First-principles data

## Ga1 Li1 Pt1 Ti1 in P4_2/mmc
HSE results
calculated band gap: 0.00 eV

## C5 Mo1 V1 Zr3 in Cm
HSE results
calculated band gap: 0.00 eV

## Ag7Al in Fmmm, +1.5% shear strain between [010] and [100]
HSE results
calculated band gap: 0.00 eV

## Ga1 Ni3 Se8 V1 in R3m
HSE results
calculated band gap: 0.00 eV